First-principles data

Formula; Space group; Case; Theory; Remark; Excitation energy of the lowest-lying bright excitonic state [eV]
ordered YTa₀.₅Nb₀.₅O₄; I4̄, no. 82; (1,1) superlattice; HSE06+BSE; doubtful: the result may have an error that comes from the set-up or the analysis; 5.203